Relaxed structures from a DFT study of Ru(PF3)2 adsorbed on Al/Ru-terminated RuAl(110)

They can include metastable forms and reference structures, such as a clean host or a free molecule. Learned potentials proposed many of the starting structures, and made any amorphous part.

A slab (Al32F6P2Ru33), relaxed in rev-vdW-DF2 with the first 32 atoms held:
73
Lattice="10.3674 0 0 -3.4558 9.7744 0 0 0 25" pbc="T T F"
Ru 0.864 1.222 6
Al 3.456 1.222 6
Ru 6.048 1.222 6
Al 8.639 1.222 6
Al 0 3.665 6
Ru 2.592 3.665 6
Al 5.184 3.665 6
Ru 7.776 3.665 6
Ru -0.864 6.109 6
Al 1.728 6.109 6
Ru 4.32 6.109 6
Al 6.912 6.109 6
Al -1.728 8.553 6
Ru 0.864 8.553 6
Al 3.456 8.553 6
Ru 6.048 8.553 6
Al 0 0 8.116
Ru 2.592 0 8.116
Al 5.184 0 8.116
Ru 7.776 0 8.116
Ru -0.864 2.444 8.116
Al 1.728 2.444 8.116
Ru 4.32 2.444 8.116
Al 6.912 2.444 8.116
Al -1.728 4.887 8.116
Ru 0.864 4.887 8.116
Al 3.456 4.887 8.116
Ru 6.048 4.887 8.116
Ru -2.592 7.331 8.116
Al 0 7.331 8.116
Ru 2.592 7.331 8.116
Al 5.184 7.331 8.116
Ru 0.871 1.216 10.192
Al 3.459 1.211 10.218
Ru 6.066 1.222 10.193
Al 8.649 1.238 10.194
Al -0.012 3.651 10.199
Ru 2.575 3.663 10.209
Al 5.168 3.653 10.218
Ru 7.763 3.673 10.203
Ru -0.859 6.091 10.194
Al 1.745 6.12 10.242
Ru 4.332 6.101 10.225
Al 6.918 6.127 10.215
Al 3.451 8.531 10.245
Al -1.715 8.555 10.23
Ru 6.047 8.569 10.21
Ru 0.871 8.549 10.264
Al 0.097 0.018 12.326
Ru 7.905 0.03 12.287
Al 5.369 0.067 12.319
Al 1.722 2.364 12.326
Ru 4.295 2.441 12.297
Al 6.902 2.446 12.332
Ru 9.488 2.441 12.296
Ru 0.879 4.769 12.286
Al -1.725 4.882 12.331
Al 3.469 4.878 12.322
Ru 6.078 4.869 12.287
Al -0.016 7.149 12.316
Al 5.187 7.33 12.325
Ru 7.76 7.335 12.302
Ru -0.77 9.737 12.425
Ru 2.594 7.316 12.549
Ru 0.611 8.725 14.093
P 2.925 7.036 14.673
F 4.36 6.766 15.314
F 2.167 5.897 15.48
P -0.813 9.685 15.494
F 2.449 1.481 15.616
F -2.343 9.277 15.593
F 2.55 8.23 15.712
F -0.453 9.426 17.018

A slab (Al32F6P2Ru33), relaxed in rev-vdW-DF2 with the first 32 atoms held:
73
Lattice="10.3674 0 0 -3.4558 9.7744 0 0 0 25" pbc="T T F"
Ru 0.864 1.222 6
Al 3.456 1.222 6
Ru 6.048 1.222 6
Al 8.639 1.222 6
Al 0 3.665 6
Ru 2.592 3.665 6
Al 5.184 3.665 6
Ru 7.776 3.665 6
Ru -0.864 6.109 6
Al 1.728 6.109 6
Ru 4.32 6.109 6
Al 6.912 6.109 6
Al -1.728 8.553 6
Ru 0.864 8.553 6
Al 3.456 8.553 6
Ru 6.048 8.553 6
Al 0 0 8.116
Ru 2.592 0 8.116
Al 5.184 0 8.116
Ru 7.776 0 8.116
Ru -0.864 2.444 8.116
Al 1.728 2.444 8.116
Ru 4.32 2.444 8.116
Al 6.912 2.444 8.116
Al -1.728 4.887 8.116
Ru 0.864 4.887 8.116
Al 3.456 4.887 8.116
Ru 6.048 4.887 8.116
Ru -2.592 7.331 8.116
Al 0 7.331 8.116
Ru 2.592 7.331 8.116
Al 5.184 7.331 8.116
Ru 0.871 1.217 10.192
Al 3.458 1.21 10.23
Ru 6.066 1.224 10.194
Al 8.649 1.239 10.2
Al -0.012 3.651 10.194
Ru 2.576 3.661 10.21
Al 5.168 3.654 10.215
Ru 7.764 3.675 10.203
Ru -0.859 6.091 10.193
Al 1.746 6.121 10.245
Ru 4.331 6.1 10.225
Al 6.918 6.129 10.218
Al 3.45 8.534 10.242
Al -1.717 8.553 10.218
Ru 6.044 8.569 10.209
Ru 0.869 8.548 10.264
Al 0.072 0.034 12.326
Ru 7.892 0.025 12.286
Al 5.349 0.076 12.316
Al 1.743 2.346 12.326
Al 6.918 2.442 12.332
Ru -0.867 2.46 12.296
Ru 4.31 2.457 12.302
Ru 0.878 4.755 12.287
Al 3.457 4.885 12.326
Ru 6.074 4.865 12.287
Al 8.633 4.897 12.332
Al -0.002 7.133 12.318
Al 5.197 7.322 12.322
Ru -2.597 7.356 12.298
Ru -0.798 9.699 12.425
Ru 2.607 7.334 12.547
Ru 0.616 8.733 14.092
P 2.977 7.124 14.673
F 3.734 5.877 15.317
F 3.775 8.237 15.481
P -0.766 9.748 15.496
F 2.567 1.552 15.602
F -2.311 9.41 15.613
F 1.726 7.057 15.709
F -0.406 9.487 17.02

A slab (Al32F6P2Ru33), relaxed in rev-vdW-DF2 with the first 32 atoms held:
73
Lattice="10.3674 0 0 -3.4558 9.7744 0 0 0 25" pbc="T T F"
Ru 0.864 1.222 6
Al 3.456 1.222 6
Ru 6.048 1.222 6
Al 8.639 1.222 6
Al 0 3.665 6
Ru 2.592 3.665 6
Al 5.184 3.665 6
Ru 7.776 3.665 6
Ru -0.864 6.109 6
Al 1.728 6.109 6
Ru 4.32 6.109 6
Al 6.912 6.109 6
Al -1.728 8.553 6
Ru 0.864 8.553 6
Al 3.456 8.553 6
Ru 6.048 8.553 6
Al 0 0 8.116
Ru 2.592 0 8.116
Al 5.184 0 8.116
Ru 7.776 0 8.116
Ru -0.864 2.444 8.116
Al 1.728 2.444 8.116
Ru 4.32 2.444 8.116
Al 6.912 2.444 8.116
Al -1.728 4.887 8.116
Ru 0.864 4.887 8.116
Al 3.456 4.887 8.116
Ru 6.048 4.887 8.116
Ru -2.592 7.331 8.116
Al 0 7.331 8.116
Ru 2.592 7.331 8.116
Al 5.184 7.331 8.116
Al 8.596 1.16 10.064
Al 3.429 1.229 10.182
Ru 6.028 1.235 10.213
Al 5.194 3.686 10.222
Al 1.742 6.129 10.191
Ru 4.322 6.13 10.215
Al 6.927 6.085 10.182
Ru 6.066 8.538 10.213
Al -1.712 8.569 10.222
Ru 0.883 8.561 10.215
Al 3.469 8.572 10.166
Ru 0.802 1.251 10.284
Ru 7.823 3.617 10.285
Al 0.018 3.691 10.262
Ru 2.575 3.688 10.265
Ru -0.837 6.101 10.264
Ru 2.652 0.073 12.307
Ru 7.812 0.051 12.283
Ru 9.253 2.091 12.303
Ru 4.255 2.406 12.291
Ru 6.097 4.967 12.308
Ru 7.763 7.257 12.291
Ru 2.669 7.438 12.255
Al 5.216 0.027 12.355
Al 1.691 2.489 12.388
Al 6.733 2.515 12.374
Al -1.673 4.867 12.388
Al 3.579 4.882 12.35
Al -0.045 7.446 12.351
Al 5.2 7.369 12.356
Al -3.328 9.63 12.372
Ru 1.074 5.187 12.606
Ru -0.193 3.384 13.897
P 1.454 5.716 14.694
F 2.342 7.016 15.016
P 9.414 2.247 15.656
F 2.249 4.75 15.675
F 0.279 6.091 15.697
F 9.816 0.733 15.883
F 7.861 2.085 15.916
F -0.554 2.789 17.088

A slab (Al32F6P2Ru33), relaxed in rev-vdW-DF2 with the first 32 atoms held:
73
Lattice="10.3674 0 0 -3.4558 9.7744 0 0 0 25" pbc="T T F"
Ru 0.864 1.222 6
Al 3.456 1.222 6
Ru 6.048 1.222 6
Al 8.639 1.222 6
Al 0 3.665 6
Ru 2.592 3.665 6
Al 5.184 3.665 6
Ru 7.776 3.665 6
Ru -0.864 6.109 6
Al 1.728 6.109 6
Ru 4.32 6.109 6
Al 6.912 6.109 6
Al -1.728 8.553 6
Ru 0.864 8.553 6
Al 3.456 8.553 6
Ru 6.048 8.553 6
Al 0 0 8.116
Ru 2.592 0 8.116
Al 5.184 0 8.116
Ru 7.776 0 8.116
Ru -0.864 2.444 8.116
Al 1.728 2.444 8.116
Ru 4.32 2.444 8.116
Al 6.912 2.444 8.116
Al -1.728 4.887 8.116
Ru 0.864 4.887 8.116
Al 3.456 4.887 8.116
Ru 6.048 4.887 8.116
Ru -2.592 7.331 8.116
Al 0 7.331 8.116
Ru 2.592 7.331 8.116
Al 5.184 7.331 8.116
Al -0.043 3.604 10.064
Ru 0.883 1.207 10.213
Al 3.472 1.239 10.222
Ru 6.066 1.23 10.215
Al 8.653 1.241 10.166
Al 5.157 3.673 10.182
Ru 7.756 3.678 10.213
Al 6.922 6.13 10.222
Al -1.712 8.529 10.182
Al 3.47 8.573 10.19
Ru 6.05 8.573 10.215
Ru 2.53 3.694 10.284
Ru -0.816 6.06 10.285
Al 1.746 6.135 10.262
Ru 4.303 6.131 10.265
Ru 0.891 8.545 10.264
Ru 7.852 0.107 12.254
Ru -0.827 2.494 12.283
Ru 4.38 2.517 12.307
Ru 0.612 4.534 12.304
Ru 5.983 4.85 12.291
Ru -2.542 7.411 12.308
Ru -0.877 9.701 12.291
Al 0.016 0.038 12.356
Al 5.138 0.115 12.35
Al 1.855 2.3 12.372
Al 6.944 2.471 12.356
Al 3.419 4.932 12.388
Al 8.461 4.959 12.374
Al 0.055 7.311 12.388
Al 5.307 7.326 12.35
Ru 2.802 7.631 12.606
Ru 1.537 5.828 13.895
P 3.181 8.161 14.694
F 4.075 9.457 15.014
P 0.783 4.695 15.661
F 3.97 7.194 15.678
F 2.006 8.543 15.694
F 1.194 3.184 15.894
F -0.768 4.525 15.922
F 1.182 5.247 17.088

A slab (Al32F6P2Ru33), relaxed in rev-vdW-DF2 with the first 32 atoms held:
73
Lattice="10.3674 0 0 -3.4558 9.7744 0 0 0 25" pbc="T T F"
Ru 0.864 1.222 6
Al 3.456 1.222 6
Ru 6.048 1.222 6
Al 8.639 1.222 6
Al 0 3.665 6
Ru 2.592 3.665 6
Al 5.184 3.665 6
Ru 7.776 3.665 6
Ru -0.864 6.109 6
Al 1.728 6.109 6
Ru 4.32 6.109 6
Al 6.912 6.109 6
Al -1.728 8.553 6
Ru 0.864 8.553 6
Al 3.456 8.553 6
Ru 6.048 8.553 6
Al 0 0 8.116
Ru 2.592 0 8.116
Al 5.184 0 8.116
Ru 7.776 0 8.116
Ru -0.864 2.444 8.116
Al 1.728 2.444 8.116
Ru 4.32 2.444 8.116
Al 6.912 2.444 8.116
Al -1.728 4.887 8.116
Ru 0.864 4.887 8.116
Al 3.456 4.887 8.116
Ru 6.048 4.887 8.116
Ru -2.592 7.331 8.116
Al 0 7.331 8.116
Ru 2.592 7.331 8.116
Al 5.184 7.331 8.116
Al 3.439 1.198 10.239
Ru 6.037 1.245 10.211
Al 8.64 1.201 10.21
Ru 7.8 3.648 10.203
Al 0.016 3.669 10.222
Ru 2.616 3.673 10.201
Al 5.203 3.693 10.199
Ru -0.889 6.108 10.23
Al 1.708 6.103 10.213
Ru 4.302 6.126 10.196
Al 6.888 6.077 10.192
Ru 0.873 8.548 10.231
Ru 6.059 8.526 10.194
Al -1.71 8.574 10.238
Al 3.461 8.577 10.213
Ru 0.864 1.22 10.267
Ru 7.752 0.009 12.301
Ru 4.456 2.453 12.273
Al 1.918 2.55 12.309
Al 8.67 4.782 12.346
Al 3.473 4.89 12.319
Ru 6.058 4.883 12.313
Ru 7.779 7.2 12.263
Al 0.007 7.339 12.322
Ru 2.627 7.325 12.28
Al 5.174 7.318 12.322
Al 6.87 9.563 12.344
Al 1.723 9.759 12.331
Ru -0.77 2.332 12.377
Al 7.007 2.46 12.351
Ru 0.855 4.924 12.457
Ru -0.899 9.77 12.585
Ru 0.651 1.421 14.006
P 0.96 4.833 14.63
P -0.524 9.467 14.706
F 0.892 9.084 15.327
F 0.32 3.571 15.448
F 2.35 4.798 15.408
F 0.281 5.935 15.548
F -1.371 8.406 15.53
F 2.664 0.923 15.724
